Computed values

r2SCAN gives MnPtCu2 (space group P4/mmm) (at 2.5 GPa) an a of 3.740 Å, a c lattice constant of 3.741 Å, a mass density of 11.96 g/cm^3 and an avg. NN distance r<sub>NN</sub> of 2.645 Å. MACE-MPA-0 (machine-learned potential) predicts that Ce₂CuO₄ (space group I4/mmm) has an elastic tensor component C<sub>44</sub> of 33.72 GPa, a Poisson's ratio (Voigt–Reuss–Hill average) of 0.325, a longitudinal sound velocity v<sub>l</sub> (polycrystalline) of 5.457 km s⁻¹, an isotropic aggregate V<sub>S</sub> of 2.776 km s⁻¹ and a Debye temperature Θ<sub>D</sub> from the average sound velocity of 389.7 K. GFN1-xTB (tight binding) gives Ti<sub>2</sub>ZrHfS<sub>4</sub>Se<sub>4</sub> (space group C2/m, #12) (P = 3 GPa) (remark: doubtful: it relaxed to a cell whose proportions differ from the given one's by over 8%) a V/N of 19.4 Å^3/atom. PBEsol predicts that GaInY<sub>4</sub>N<sub>2</sub> (space group P-6m2, #187) has a mass density of 5.915 g/cm^3, an avg. NN distance r<sub>NN</sub> of 2.599 Å, an a of 3.480 Å, a c lattice constant of 15.21 Å and an average of the 3 shortest interatomic distances from the Y site of 2.409 Å. PET-OMat-S (machine-learned potential) predicts that NiHf<sub>2</sub>Si<sub>2</sub> (space group C2/m, #12) (remark: without LO-TO splitting) has a highest Γ-point phonon frequency of 427 cm^-1. PET-OMat-S (machine-learned potential) gives Al<sub>3</sub>Co<sub>4</sub>Ge (space group Pmmm, #47) a shear modulus (VRH average) of 67.23 GPa, a Hill-averaged Young's modulus of 178.2 GPa, a Poisson's ratio (Voigt–Reuss–Hill average) of 0.325, a longitudinal sound velocity v<sub>l</sub> (polycrystalline) of 6.143 km s⁻¹, an isotropic aggregate V<sub>S</sub> of 3.125 km s⁻¹ and a Debye temperature Θ<sub>D</sub> from the average sound velocity of 458.8 K. PET-OMat-S (machine-learned potential) predicts that SnPb<sub>2</sub>SrTe<sub>4</sub> (space group P4/mmm, #123) has an elastic tensor component C<sub>44</sub> of 10.26 GPa, a Poisson's ratio (Voigt–Reuss–Hill average) of 0.279, a longitudinal sound velocity v<sub>l</sub> (polycrystalline) of 3.066 km s⁻¹, an isotropic aggregate V<sub>S</sub> of 1.699 km s⁻¹ and a Debye temperature Θ<sub>D</sub> from the average sound velocity of 171.3 K. r2SCAN predicts that AlAgSTe (space group C2, #5) (C2-type ordering) has a mass density of 4.807 g/cm^3, an avg. NN distance r<sub>NN</sub> of 2.454 Å, an a of 8.580 Å, a lattice parameter b of 11.01 Å, a c lattice constant of 8.616 Å and a β (conventional cell) of 91.05 degrees. rev-vdW-DF2 predicts that WS<sub>3</sub> (space group Pbcn, #60) has a maximum distance from S to its first-shell neighbors of 2.341 Å. HSE03 predicts that Cr2Te2BrI (space group Pmm2) (spins alternating (010) planes) has a net spin moment of 0.05 μB per atom. MACE-MPA-0 (machine-learned potential) gives Ta3W2Ni (space group Cmmm) a bulk modulus of 242 GPa. LDA gives CrB-type MoB ((100) in-plane biaxial strain of -0.5%) a density of states within about 0.2 eV of the Fermi energy of 0.460 states/eV per atom and a mean Fermi speed of 5.661 10⁵ m/s.